Simulation summary

amorphous InGaZnO₄ (a-InGaZnO₄), metal atom (of those within 4 Å) whose 1s level changes most at interstitial H (charge +1)
functional: r2SCAN ΔSCF
remark: not checked against measurements; a learned potential made the glass; some sites aren't minima in HSE06; some sites include a lasting rearrangement of the glass
scatter (1σ) of the core-level Zn 2p binding-energy shift (over 25 sites where that is Zn): 0.31 eV